Calculated properties

harmonic transition-state theory on rev-vdW-DF2 predicts that the reaction Ru(hfac)2(CO)2* → Ru(CF3C(O)CC(CF3)O)(hfac)(CO)2* + H* on Ru(0001) precovered with 5.0 H per nm² (1.59 nm² cell, hfac: hexafluoroacetylacetonate) (remark: this method missed its lab check on clean surfaces' barriers; the search may have missed a lower arrangement of the layer; any barrier to entering the layer is left out; may be too fast, as any rise to the separated fragments isn't counted) has a log10 of the reactive sticking probability at 300 °C, assuming no blocking by the layer of 0.0.
harmonic transition-state theory on optB88-vdW//rev-vdW-DF2 predicts that *MoO₂Cl₂ → *MoOCl₂ + *O on C₂H₅*-precovered Mo(110), 3.6 C₂H₅* nm⁻² (1.12 nm² cell) (remark: the same calculation in rev-vdW-DF2 missed its lab check on clean surfaces' barriers; the layer rearranges into a higher form than its reference, and a lower one may exist; may be too fast, as any rise to the separated fragments isn't counted) has a log10 of the reactive sticking probability at 300 °C, assuming no blocking by the layer of 0.0.
harmonic transition-state theory on RPBE//rev-vdW-DF2 gives the reaction Rh(EtCp)(chd)* → Rh(cyclo[CH2CHCHCHCHCH])(EtCp)* + H* on Rh(100) (chd: 1,3-cyclohexadiene) (remark: a lower path, on which other bonds change too, may exist) a base-10 logarithm of the reactive sticking coefficient at 300 °C of -13.1.